DFT results

At the HSE06 hybrid DFT level, a substitutional Cl impurity at the Se site (ClSe) (site 1 of 5) in trigonal Se5 Te1 Zn6 [P3m1, #156] (Cl doping level: 5%) shows a theoretical widest gap in the density of states around EF of 1.224 eV and a theoretical highest occupied to lowest unoccupied eigenvalue gap of 0.000 eV.
At the GGA-PBEsol level, Zr2Ti3RuN6 [C2/m] shows a bulk modulus of 279 GPa.
According to GGA-PBEsol, tetragonal In2 La1 Mg1 Zn1 [I-4m2, #119] (remark: without LO-TO splitting) has a maximum zone-center phonon frequency (no LO-TO splitting) of 245 1/cm.
At the MACE-MPA-0 (machine-learned potential) level, neutral H at an interstitial site (H_i) in trigonal ordered PtS0.5Se1.5 [P3m1, #156] (supercell size: 24 atoms, reference: pure elements) (remark: doubtful: it includes the strain energy of another functional's geometry) shows an E_form of 0.54 eV.
According to DFT-LDA, monoclinic Ag2 Au6 Ga2 Sb1 [Cm, #8] (remark: doubtful) has a mixing enthalpy with respect to C2/m Au8Ga2Sb and C2/m Ag8Ga2Sb of -20.66 meV/atom.
At the r2SCAN meta-GGA level, In2Ga4PSb5 [P3m1] shows a unit cell dimension a of 4.346 angstrom and a c-axis length of 21.61 angstrom.
At the GAM level, monoclinic ordered KTe0.5Se1.5 [P2_1/c, #14] (remark: doubtful: it includes the strain energy of another functional's geometry) shows an E_f of -0.66 eV/atom.
At the GGA-PBEsol level, orthorhombic Mo7 Nb1 Ta1 [Fmm2, #42] shows a bulk modulus of 261 GPa.
At the rMS-RPBEl level, the trigonal Ag1 Pt8 (0001) surface [P-31m, #162] (13.6 Å thick film) shows a theoretical Eg of 0.00 eV.
According to r2SCAN meta-GGA, a neutral Ag-on-In antisite (next to 7 Au and 1 In) in Au6AgIn3 [P21/m] (40-atom cell) has an electronic DOS in a window of about ±0.4 eV centered on the Fermi energy of 0.307 states/eV per atom.
At the r²SCAN+D3(BJ) level, the rhombohedral N1 Pd1 Ti2 (11-20) surface [R-3m, #166] (8.8 Å thick film) shows an electronic DOS in a window of about ±0.2 eV centered on the Fermi energy of 0.571 states/eV per atom.
According to GGA-PBEsol, the (110) surface of FeCr2Se4 [C2/m] (13.6 Å film) has a γ_surf of 0.83 J m-2.
According to r²SCAN+D3(BJ), a neutral Nb vacancy (VNb) in 2H-niobium(IV) selenide [P6_3/mmc, #194] (calculated in a cell of 24 atoms) has an electronic DOS in a window of about ±0.4 eV centered on the Fermi energy of 0.579 states/eV per atom.
According to PBEsol+U, a substitutional P impurity at the O site (PO) (site 2 of 2) in rhombohedral Ca1 Ni4 O8 [R-3m, #166] (P doping level: 12.5%) has a total magnetization of the cell of 1 Bohr magnetons.
At the SCAN+rVV10 level, the hexagonal Mg1 Pb1 S1 Se1 (11-20) surface [P-6m2, #187] (8.0 Å thick film) shows an ionization potential (IP) of 5.43 eV.
At the r2SCAN meta-GGA level, Ta substituting for Pt in PtS [P42/mmc] (1 in 16) (remark: doubtful: the moment doesn't fit the electron count, so bands are partly filled on this k-mesh) shows a total magnetization of the cell of 2.256 Bohr magnetons and a highest spin magnetic moment among all atomic sites of 0.857 Bohr magnetons.